Computed values

Compound  Space group  Case  Theory  Result
CoNi5(010)  Cmmm  t_film = 10.4 Å  DFT (r2SCAN)  mean distance to the closest neighbouring atom 2.416 Å; height difference between the highest and lowest nuclei in the film 8.566 Å; minimum interatomic distance 2.391 Å
ScInZnSe3(010)  P21/m  t_film = 5.8 Å  DFT (r2SCAN)  mean distance to the closest neighbouring atom 2.520 Å; height difference between the highest and lowest nuclei in the film 4.511 Å; minimum interatomic distance 2.319 Å
Mg5In2Sn2  -  (001) film, about 12 Å thick (on the ordered crystal's own axes), with Ga for the outermost In  DFT-PBEsol  mean distance to the closest neighbouring atom 2.950 Å; height difference Δz between the highest and lowest atoms 10.12 Å; dNN between a substituted site and the rest of the film 2.840 Å
BaAg3Sn  I4mm  (100) surface, 5.0 Å film  DFT (r2SCAN)  mean distance to the closest neighbouring atom 2.847 Å; height difference between the highest and lowest nuclei in the film 2.703 Å; minimum interatomic distance 2.677 Å
IrAl3(0001)  P63/mmc  t_film = 15.5 Å  DFT (r2SCAN)  mean distance to the closest neighbouring atom 2.503 Å; height difference between the highest and lowest nuclei in the film 14.11 Å; minimum interatomic distance 2.466 Å
CuAlSeTe  Cc  (010) surface, 16.3 Å film  hybrid DFT (HSE06)  mean distance to the closest neighbouring atom 2.454 Å; height difference between the highest and lowest nuclei in the film 15.33 Å; minimum interatomic distance 2.380 Å
MgHgI2  R-3m  (11-20) surface, 10.2 Å film  DFT (r2SCAN)  mean distance to the closest neighbouring atom 2.901 Å; height difference between the highest and lowest nuclei in the film 8.772 Å; minimum interatomic distance 2.706 Å
MgLaNiAl  -  (110) thin film, roughly 8 angstroms thick, using the ordered phase's crystallographic axes, outermost aluminum atoms replaced by thallium  DFT-PBEsol  mean distance to the closest neighbouring atom 2.529 Å; height difference Δz between the highest and lowest atoms 7.022 Å; dNN between a substituted site and the rest of the film 2.628 Å
La2IrPd  Fm-3m  (110) surface, 5.0 Å film  DFT (r2SCAN)  mean distance to the closest neighbouring atom 2.801 Å; height difference between the highest and lowest nuclei in the film 2.710 Å; minimum interatomic distance 2.754 Å
LaPdGa2Si(100)  Imm2  t_film = 6.3 Å  DFT (r2SCAN)  mean distance to the closest neighbouring atom 2.629 Å; height difference between the highest and lowest nuclei in the film 4.712 Å; minimum interatomic distance 2.408 Å
Hf2ZrC2N(11-20)  P-3m1  t_film = 9.8 Å  DFT (r2SCAN)  mean distance to the closest neighbouring atom 2.184 Å; height difference between the highest and lowest nuclei in the film 8.132 Å; minimum interatomic distance 2.130 Å
Cs2HfCl4Br2(100)  C2/m  t_film = 6.4 Å  hybrid DFT (HSE06)  mean distance to the closest neighbouring atom 2.733 Å; height difference between the highest and lowest nuclei in the film 4.241 Å; minimum interatomic distance 2.469 Å